DFT results

## WSi3C4 (P3m1)
r2SCAN meta-GGA results
enthalpy of formation: -0.09 eV atom⁻¹

## Hf3ZrO8 (P-4m2)
DFT (PBE) results
remark: doubtful: it includes the strain energy of another functional's geometry
enthalpy of formation: -3.40 eV atom⁻¹

## Nb2TiVO8 (Cm)
DFT-LDA results
remark: doubtful: it includes the strain energy of another functional's geometry
enthalpy of formation: -2.89 eV atom⁻¹

## Ni2Pb3O8 (C2)
PBE+U results
enthalpy of formation: -1.11 eV atom⁻¹

## WSnS3Se (P3m1)
r2SCAN+D3(BJ)-ATM results
enthalpy of formation: -0.46 eV atom⁻¹

## WReS2Te2 (Pmn21)
PET-OMAD-S (machine-learned potential) results
remark: doubtful: it includes the strain energy of another functional's geometry
enthalpy of formation: -0.29 eV atom⁻¹

## Mn6ZnGaC2 (P4/mmm)
SCAN results
remark: doubtful: it includes the strain energy of another functional's geometry
enthalpy of formation: -0.02 eV atom⁻¹

## Cd4SbB3O10 (Cm)
DFT-LDA results
remark: doubtful: it includes the strain energy of another functional's geometry
enthalpy of formation: -1.80 eV atom⁻¹

## TiTaNbSi3 (I4mm)
DFT (PBE) results
enthalpy of formation: -0.25 eV atom⁻¹

## CrCoTe2 (P-3m1)
SevenNet-l3i5 (machine-learned potential) results
enthalpy of formation: -0.08 eV atom⁻¹

## InSb (Cmcm)
SevenNet-0 (machine-learned potential) results
remark: doubtful
enthalpy of formation: -0.03 eV atom⁻¹
expt.: InSb (cubic, F-43m): formation enthalpy = -30.5 kJ/mol (298 K)

## ReSSe (R3m)
rev-vdW-DF2 results
enthalpy of formation: -0.26 eV atom⁻¹

## Ti2IrNiSi2 (P21/m)
RPBE results
remark: doubtful: it includes the strain energy of another functional's geometry
enthalpy of formation: -0.88 eV atom⁻¹

## LaAlO3 (I4/mcm)
AM05 results
enthalpy of formation: -3.35 eV atom⁻¹
expt.: La2Al2O6 (R-3c): formation enthalpy = -3588 kJ/mol, or -3.7185 eV/atom (298 K)

## ScAl2B5As8 (Cm)
PET-OMAD-S (machine-learned potential) results
enthalpy of formation: 0.05 eV atom⁻¹

## SrPbTi2O6 (I4mm)
DFT (PBEsol) results
enthalpy of formation: -2.84 eV atom⁻¹